Computed values

HSE predicts that V3AuN [P4/mmm] (on the lattice of Mn3AuN) (remark: doubtful: the average over energy may be far from the value at the Fermi level itself, and can even change the other way) has a DOS near EF (about ±0.4 eV) of 0.489 states/eV per atom.
r2SCAN+D3(BJ) predicts that TaW3SSe7 [Cm] has a DOS near EF (about ±0.4 eV) of 0.244 states/eV per atom.
LDA predicts that the Np-Sn compound NpSn₃ [P4/mmm, No. 123] (+1.5% equibiaxial strain in (100)) has a DOS near EF (about ±0.4 eV) of 1.833 states/eV per atom and a largest local magnetic moment (spin contribution) of 3.623 μ_B. Experiment gives unstrained NpSn3 (Pm-3m) an ordered moment of 0.28 μB (for Np).
HSE predicts that LaAsSb [P4/nmm, No. 129] has a DOS near EF (about ±0.4 eV) of 0.579 states/eV per atom.
GGA-PBEsol predicts that IrMn [P4/mmm] (+0.5% biaxial strain in the (001) plane) has a DOS near EF (about ±0.4 eV) of 0.986 states/eV per atom, a largest local magnetic moment (spin contribution) of 2.070 μ_B, an orbital moment of the most magnetic element of 0.062 μ_B, a ΔE vs. the undeformed cell of 0.833 meV atom⁻¹ and a half-trace of the in-plane stress tensor (compression negative) of 2.091 GPa.
GGA-PBEsol predicts that Y4Sb3Bi [P2/c] has a DOS near EF (about ±0.4 eV) of 0.155 states/eV per atom and an energy relative to the I4/mmm ordering of -1.218 meV atom⁻¹.
optB88-vdW predicts that Ni₃PdTi₂HfP₄ [Pm, No. 6] (+2% (001) biaxial strain, out-of-plane dimension fixed) has a DOS near EF (about ±0.4 eV) of 0.406 states/eV per atom.
GGA-PBEsol predicts that the Ta-W-Mo compound Ta₄WMo₃ [Pmmm, No. 47] has a DOS near EF (about ±0.4 eV) of 0.745 states/eV per atom.
HSE12s predicts that Ba3SrFe2Se9 [P3m1] (remark: not the ground state) has a DOS near EF (about ±0.4 eV) of 0.328 states/eV per atom, a spin polarization near the Fermi level of -1.74 % and a largest local magnetic moment (spin contribution) of 3.908 μ_B.
SG4 predicts that Sb₃Te₃O [P6₃/m, No. 176] (fixed Sb₃Se₃O cell) (remark: doubtful) has a DOS near EF (about ±0.4 eV) of 0.368 states/eV per atom.
GGA-PBEsol gives PbGe₁₃Si₂ [P3m1, No. 156] a DOS near EF (about ±0.4 eV) of 0.108 states/eV per atom.
r²SCAN predicts that the molybdenum manganese arsenide MoMnAs [P4̄3m, No. 215] (uniaxial strain ∥ [110]: -0.75%) has a DOS near EF (about ±0.4 eV) of 0.396 states/eV per atom, a ΔE vs. the undeformed cell of 0.525 meV atom⁻¹ and an axial stress under uniaxial loading (tensile positive) of -1.477 GPa.
r²SCAN predicts that Fe2Ru9Ag [P4/mmm] (remark: doubtful) has a DOS near EF (about ±0.4 eV) of 0.989 states/eV per atom, a spin polarization near the Fermi level of -6.70 % and a largest local magnetic moment (spin contribution) of 2.737 μ_B.
r²SCAN gives the manganese cobalt tin silicide Mn₄Co₈Sn₃Si [R3̄m, No. 166] a DOS near EF (about ±0.4 eV) of 0.449 states/eV per atom, a spin polarization near the Fermi level of 24.89 % and a largest local magnetic moment (spin contribution) of 3.449 μ_B.
r²SCAN gives PbCu₂SeTe₂ [Cmc2₁, No. 36] a DOS near EF (about ±0.4 eV) of 0.641 states/eV per atom.
r²SCAN predicts that the Mn-Co-Ni-Al compound Mn₄CoNi₇Al₄ [P4̄3m, No. 215] has a DOS near EF (about ±0.4 eV) of 0.441 states/eV per atom, a spin polarization near the Fermi level of -27.67 % and a largest local magnetic moment (spin contribution) of 3.644 μ_B.
OFR2 predicts that La4AgS7 [C2/m] (remark: doubtful: a missing or small moment may come from starting with too little spin, or none) has a DOS near EF (about ±0.4 eV) of 0.063 states/eV per atom.
r²SCAN gives TiV3Co4Ge4 [Pm] a DOS near EF (about ±0.4 eV) of 0.763 states/eV per atom.
MS0 predicts that Pb₃Cu₃Se₅Te [P3m1, No. 156] (fixed Sn₃Pb₃Se₅Te cell) has a DOS near EF (about ±0.4 eV) of 0.561 states/eV per atom.
r²SCAN gives the Y-Pd-Bi compound YPd₂Bi [P4/mmm, No. 123] (P4/mmm chemical order, 33% hetero-pairs) (remark: doubtful) a DOS near EF (about ±0.4 eV) of 0.497 states/eV per atom.
OFR2 gives plutonium [P6₃/m, No. 176] (remark: doubtful) a DOS near EF (about ±0.4 eV) of 2.293 states/eV per atom, a spin polarization near the Fermi level of 35.07 % and a largest local magnetic moment (spin contribution) of 3.460 μ_B.
HSE12 predicts that In₄AuIrCaSr [P1, No. 1] has a DOS near EF (about ±0.4 eV) of 0.356 states/eV per atom.
r2SCAN+rVV10 predicts that the yttrium nickel boride YNi₄B [P6/mmm, No. 191] (under 10 GPa pressure) has a DOS near EF (about ±0.4 eV) of 0.519 states/eV per atom.
vdW-DF2 gives the hafnium tin selenide Hf₂Sn₃Se₁₀ [C2/m, No. 12] (-1.5% equibiaxial strain in (001)) a DOS near EF (about ±0.4 eV) of 0.261 states/eV per atom.